r2SCAN+rVV10 with spin–orbit coupling predicts that an adatom of Mo on free-standing monolayer MoS2 (2H) under 2% biaxial compression (remark: the same atoms are lower as another defect; such values missed their lab check) has a (+/0) CTL above the VBM of 1.03 eV, a (+/0) CTL below the CBM of 0.90 eV, a Fermi-level position of the +1/0 charge-state transition, with the vacuum level as zero of -5.00 eV, a (0/-) CTL above the VBM of 1.91 eV, a (0/-) CTL below the CBM of 0.01 eV and a Fermi-level position of the 0/-1 charge-state transition, with the vacuum level as zero of -4.12 eV.

harmonic transition-state theory on rev-vdW-DF2 predicts that ScCp2Cl dechlorination (ScCp2Cl* + Al(CH3)2* → ScCp2* + Al(CH3)2Cl*) over Al/Sc-terminated Al3Sc(111) (remark: this method missed its lab check on barriers; the saddle is only one stage's, and another may be higher; DFT didn't follow the whole path) has a log10 of the forward rate coefficient in s⁻¹ per surface site at 200 °C, for unit coverages of the reactants of 7.1, a log10 of the forward rate coefficient in s⁻¹ per surface site at 300 °C, for unit coverages of the reactants of 8.0, a log10 of the forward rate coefficient in s⁻¹ per surface site at 400 °C, for unit coverages of the reactants of 8.6 and a log₁₀(k_−1/s⁻¹), reverse step, per site with θ = 1 for each reacting adsorbate, T = 300 °C of 9.1.

HSE06 on r2SCAN geometries predicts that InGaZnO4:Sc (R3m, 25% substitution on the Zn site, [Sc] = 3.1×10²¹ cm⁻³) (gallium and zinc occupying different crystal layers, neutral dopant superlattice, r2SCAN cell parameters of the undoped host, SOC excluded) (remark: this method missed its lab check) has a calculated carrier-induced bandgap shift at matched electron density (undoped host, uniform neutralising background) of -0.244 eV, a shift of the absorption edge to higher energy in the dopant-free host with the same number of extra electrons in jellium of 1.878 eV, an optical effective mass of the undoped host with the same number of electrons added in a jellium background of 0.610 m_e and an unscreened plasma frequency of the undoped host with the same number of electrons in a jellium background of 2.63 eV.

ωB97X-D3(BJ) predicts that gaseous InMe(OMe)2 (name: dimethoxo(methyl)indium) has an In Hirshfeld charge of 0.74 e, a methyl ligand Hirshfeld charge q(Me) of -0.10 e and a stockholder (Hirshfeld) charge per MeO ligand of -0.32 e.

PBE0-D3(BJ)/SMD//B3LYP-D4 gives the aqueous cleavage of the Si-Si bond of Si(OH)-Si under the dimer of a nine-atom cage cut from Si(100) and capped with H (a cluster model of silicon) by OH⁻ (3 further explicit waters, etchant at 1 mol/L, associative path) (remark: this method missed its lab check) a largest free energy barrier at 25 °C measured from the reactants or any preceding minimum of 59.8 kJ/mol and a base-10 logarithm of the per-bond Eyring rate in s⁻¹ at 25 °C and an etchant concentration of 1 mol L⁻¹ of 2.3.

PBE0-D3(BJ)//ωB97X-D3(BJ) predicts that the complex of WO(C2H5)Cl3 with Zn(C2H5)Cl formed when WOCl4 and Zn(C2H5)2 exchange ligands in the gas phase (in the singlet electronic state) (remark: not checked against measurements) has a relative enthalpy at 298 K (vs. separated reactants) of -126.0 kJ/mol.

DD-RSH-CAM gives Mo incorporated on the Ge sublattice (Mo_Ge) in α-quartz germanium(IV) oxide [P3121] an emission bandwidth at 300 K for electron capture by a center of charge +2 of 0.91 eV.

HISS gives Ti in an interstitial position (Ti_i) in Si (elemental silicon) (μ_tot(q = +1) = 3 μB, μ_tot(q = 0) = 2 μB) (remark: this level is far from its measurements; such barriers missed their lab check, and real ones can be far lower) a classical barrier to electron trapping by the defect in charge state +1, from configuration-coordinate curves of 0.00 eV and an electron capture barrier from Marcus theory (initial charge state +1) of 0.00 eV.

rev-vdW-DF2 predicts that bromine replacing one aluminum atom in the outermost layer of the (110) surface of CoAl terminated by aluminum and cobalt (Br moves off-site on relaxation) has a height of the bromine atom over the uppermost atoms of the pristine surface of 1.50 Å, a Δr(Br) relative to the lattice site of 1.84 Å, a distance from the bromine atom to its nearest cobalt neighbor of 2.36 Å, a Bader charge on Br of -0.39 e and a maximum atomic displacement d_max in the host of 0.14 Å.

B2GP-PLYP-D3(BJ)//ωB97X-D3(BJ) gives the gas-phase dissociation SbH2(iPr) → SbH2 + iPr (remark: not checked against measurements) a BDE(0 K) of 2.09 eV.

harmonic transition-state theory on RPBE//rev-vdW-DF2 predicts that the reaction CH4* → CH3* + H* on Si-terminated hexagonal MoSi2(10-11) has a log10 k_fwd (s⁻¹) at 200 °C of -7.6, a log10 k_fwd (s⁻¹) at 300 °C of -4.6, a log10 k_fwd (s⁻¹) at 400 °C of -2.4, a log₁₀(k_−1/s⁻¹), reverse step, per site with θ = 1 for each reacting adsorbate, T = 300 °C of -3.0 and a log10 of the probability of reaction per surface impingement from the gas at 300 °C of -17.8.

r2SCAN meta-GGA gives the F–H complex (F_O–H_i) in beta-gallium sesquioxide [C2/m] (q = 0, 3-fold coordinated O site, host O–Ga bond lengths 1.84–1.94 Å) a Bader charge of one Ga atom 3.0 Å from the defect center of 2.02 e, a Bader charge of one O atom 3.3 Å from the defect center of -1.30 e, a q_Bader(O) averaged over 2 atoms 3.5 Å from the defect center of -1.31 e, a Bader charge of one O atom 3.6 Å from the defect center of -1.30 e and a Bader charge of one Ga atom 4.2 Å from the defect center of 1.99 e.

r2SCAN+rVV10//rev-vdW-DF2 gives solid Zn(C9H16NO2)2 (C9H16NO2 has SMILES COCCCN=C(C)C=C(C)[O-]) (molecular crystal, space group P2/c, Z = 2 in the primitive cell) (remark: the same calculation in rev-vdW-DF2 missed its lab check on differences between like compounds; melting and decomposition are ignored; a very soft mode may overstate the entropy and pressure) a log10 of the vapor pressure in Pa at 25 °C of -9.5, a log10 of the vapor pressure in Pa at 125 °C of -1.7, a log10 of the vapor pressure in Pa at 175 °C of 0.9, a log10 of the vapor pressure in Pa at 225 °C of 3.0 and a temperature at which the vapour pressure of the solid reaches 1 Torr of 476 K.

PBEsol + defect scattering theory gives interstitial Al (Al_i) in cubic AlOs [Pm-3m] (remark: not checked against measurements; a host atom left its site as it relaxed; spin-orbit coupling would change it) a residual resistivity per atomic percent in the dilute limit of 11.1 μΩ cm per at.%.

HSE06 on r2SCAN geometries gives a Zn atom (bonded to 4 O; 3.24 Å from the defect) at interstitial H (charge -1; as a hydroxyl; nearest metals Zn at 2.5 Å, Zn at 2.5 Å, Zn at 3.2 Å, Ga at 3.6 Å and In at 3.6 Å) in low-density a-InGaZnO4 model with ρ = 4.75 g·cm⁻³ (remark: such values missed their lab check; a learned potential made the glass; metals trap two of the electrons, and in HSE06 such forms are almost never as stable as charge +1) a ⁶⁷Zn NQCC (C_Q) of 24.2 MHz.

ωB97M-V//ωB97X-D3(BJ) predicts that gaseous Mo(NMe2)3⁻ (anion of: tris(dimethylamido)molybdenum) has a spin degeneracy of the electronic ground state of 3.

DFT (PBEsol) predicts that wurtzite AlN with Zn on 6.25% of the cation sites and compensating vacancies on 2.08% of the N sites (stress-free, one quasi-random Al45Zn3N47 cell, single domain) (remark: the same calculation in r2SCAN+rVV10 missed its lab check) has a piezoelectric coefficient d33 of 6.8 pm/V, a piezoelectric coefficient d31 of -2.7 pm/V, a piezoelectric coefficient d15 of -3.4 pm/V and a d33,f of a substrate-clamped film along the c axis of 5.09 pm/V.

DFT-LDA predicts that wurtzite GaN alloyed with Gd at 33.3% of the cation sites (film orientation (0001), -3% biaxial strain, single quasi-random Ga32Gd16N48 supercell, mono-domain) (remark: the same calculation in r2SCAN+rVV10 missed its lab check) has a d33,eff of a clamped film along the film normal of 2.64 pm/V.

transition-state theory on r2SCAN+rVV10 predicts that H2 adsorbed on NH2/NH-terminated a-Si3N4 (4.3 and 4.3 groups/nm², respectively) following N–H* + MoOF4(g) → N–MoOF3* + HF(g) (1.16 nm² supercell) (remark: not checked against measurements; one patch of a glass that a learned potential made; the slab has a lower form) has a log10 k_des (k_des in s⁻¹) for desorption of the intact molecule at 350 °C of 13.0 and a log10 k_des (k_des in s⁻¹) for desorption of the intact molecule at 450 °C of 13.0.

r2SCAN with half a core hole gives an O atom (of a hydroxyl; neighbours Zn at 1.97 Å (which has 4 O), In at 2.14 Å (5 O); H at 0.970 Å; 0.97 Å from the defect) at interstitial H (charge +1; as a hydroxyl; nearest metals Zn at 2.5 Å, Zn at 2.5 Å, In at 2.7 Å, Ga at 2.9 Å and Zn at 3.0 Å) in amorphous mixed oxide of indium, gallium and zinc in the atomic proportions 1:3:6 (convolved with a 1 eV broadening function, energies calibrated on the observed peak of ZnO) (remark: not checked against measurements; a learned potential made the glass; the structure isn't a minimum in HSE06) an O K-edge XAS peak cross-section (1st of 2 peaks) of 0.95 Mb and an oxygen K-edge photoabsorption cross section at peak 2 of 2 of 1.07 Mb.

r2SCAN+rVV10 predicts that a rearranged form of amorphous SiO2 with OH, after adsorbing 4.1 HCl per nm² (1.45 nm² cell) (remark: a rebuilt layer, which a real surface needn't reach; one patch of a glass that a learned potential made) has a broken backbonds per supercell of 3.

PBEsol on r2SCAN geometries gives Cu diffusion by exchange with a vacancy in cubic NiAl (nickel monoaluminide) [Pm-3m] (occupying the Ni lattice site, associated with a missing Ni atom) (remark: not checked against measurements; an upper bound; activation energies built on it missed their lab check) a 3D migration barrier of 2.69 eV and an energy of the highest solute–vacancy exchange transition state above the lowest-energy solute–vacancy pair of 1.88 eV.

ωB97X-D3(BJ) predicts that gaseous CH3CO (name: acetyl radical) has a CH3 group charge (Hirshfeld) of 0.10 e, a Hirshfeld atomic charge of the C with no bonds to H of 0.08 e, an O Hirshfeld charge of -0.18 e, a sum of Hirshfeld atomic spin populations over the CH3 group of 0.17, a spin population (Hirshfeld) on the C atom with no C–H bond of 0.56 and a spin population (Hirshfeld) of the oxygen atom of 0.27.

transition-state theory on r2SCAN+rVV10 predicts that HfCl4 adsorbed on a full inhibitor layer of iodoethane (bound by EtI → C2H4* + I* + ½ H2; 2.5 per nm²), less one molecule per cell, on Ru (0001), bare (in-plane cell area 1.57 nm², pressure of the gas 10 Pa) (remark: not checked against measurements; with estimated vibrations) has a log10(equilibrium coverage) of the molecularly adsorbed species at 250 °C, as a fraction of sites and with reactions neglected of 0.0.